| formula | symmetry | theory | net magnetic moment μ [Bohr magnetons per atom] |
|---|---|---|---|
| Na₄Sn₂Si₃O₁₂ | #167 | r2SCAN | 0.00 |
| Zr2Rh2In | P4/mbm | r2SCAN | 0.00 |
| α-MoSi₂ | - | r2SCAN | 0.00 |
| 3R delafossite YCuO₂ | - | r2SCAN | 0.00 |
| Fe2P-type Pd₂Ge | - | r2SCAN | 0.00 |
| RbBiCo₂O₆ | #148 | r2SCAN | 0.00 |
| K₂Li₃YO₄ | #2 | r2SCAN+rVV10 | 0.00 |
| ε-MoO₃ | - | r2SCAN+rVV10 | 0.00 |
| SrAu | Cmcm | PBE | 0.00 |
| HfCl₄ | #13 | r2SCAN+rVV10 | 0.00 |
| Rb₄TiO₄ | #15 | r2SCAN | 0.00 |
| ZrOsGe | #189 | r2SCAN | 0.00 |
| 3R-MoSe2 | R3m | r2SCAN+rVV10 | 0.00 |
| CsYO₂ | #194 | r2SCAN+rVV10 | 0.00 |
| TiCoGa₄Al | #123 | BEEF-vdW | 0.00 |
| K₂SiH₃Br | #160 | PBE | 0.00 |
| KTaN₂ | #122 | r2SCAN+rVV10 | 0.00 |
| Pd₈Sn₂As | #123 | r2SCAN | 0.00 |
| hcp Y | P63/mmc | PBE | 0.00 |
| Cs2BeTiO4 | F-43m | r2SCAN | 0.00 |
| LaIr₂Al₂ | #129 | PBE | 0.00 |
| W₂O₂Se₅ | #15 | r2SCAN+rVV10 | 0.00 |
| Ba(OH)2·H2O | Pmc21 | r2SCAN | 0.00 |
| CsZnInF₆ | #74 | r2SCAN | 0.00 |